DFT results

Zn2SSe (P3m1) (+1% biaxial strain in the (0001) plane) was studied in Stillinger-Weber (force field), where its total energy per atom referenced to zero strain equals 1.757 meV/atom and its average of the two in-plane principal stresses (tension taken as positive) equals 1.308 GPa. Within r²SCAN+rVV10, CsSnBrI2 perovskite (P4/mmm) is found to have a hole conductivity effective mass (directional harmonic mean) of 0.046 mₑ. SnSiC2 (P3m1) (P3m1 order with 25% unlike pairs) was studied in PBEsol, where its unit-cell parameter a equals 3.320 angstrom, its unit-cell parameter c equals 10.95 angstrom, its D_calc equals 5.426 g/cm³ and its mean nearest-neighbour (NN) spacing equals 1.973 angstrom. magnesium germanium nitride (MgGeN2) (P3m1) (biaxially strained by +1% in the (0001) plane, cell otherwise fixed) was studied in PBE, where its mean nearest-neighbour (NN) spacing equals 1.903 angstrom, its minimum first-shell coordination distance d_min of N equals 1.779 angstrom and its maximum first-shell N–neighbour separation r_max equals 2.180 angstrom.